DFT results

According to optB88-vdW//rev-vdW-DF2, the reaction Ru(MeCp)2* → Ru(cyclo[C(CH2)CHCHCHCH])(MeCp)* + H* on Ru(0001) precovered with 10.1 H per nm² (slab area 1.59 × 10⁻¹⁴ cm² per cell) (remark: the same calculation in rev-vdW-DF2 missed its lab check on clean surfaces' barriers; the search may have missed a lower arrangement of the layer; any barrier to entering the layer is left out) has an ETS − E(gas-phase reactant) of -0.45 eV.
According to r²SCAN+rVV10//rev-vdW-DF2, the reaction CH3OH* → CH2OH* + H* on Ir(111) precovered with 1.9 (MeCp) per nm² (1.61 nm² cell) (remark: the same calculation in rev-vdW-DF2 missed its lab check on clean surfaces' barriers; any barrier to entering the layer is left out) has an ETS − E(gas-phase reactant) of 0.07 eV.
At the r²SCAN+rVV10//rev-vdW-DF2 level, HCHO(ads) → HCO(ads) + H(ads) on Mo(110) at a CH2CHCH2 precoverage of 2.7 nm⁻² (slab area 1.12 × 10⁻¹⁴ cm² per cell) (remark: the same calculation in rev-vdW-DF2 missed its lab check on clean surfaces' barriers; any barrier to entering the layer is left out) shows an ETS − E(gas-phase reactant) of -2.00 eV.
According to RPBE//rev-vdW-DF2, the reaction Rh(acac)(cod)* → Rh(cyclo[CCH2CH2CHCHCH2CH2CH])(acac)* + H* on Rh(211) precovered with 11.2 H per nm² (1.78 nm² cell, acac: acetylacetonate, cod: 1,5-cyclooctadiene) (remark: the top lies below the separated reactants or products) has an ETS − E(gas-phase reactant) of 1.12 eV.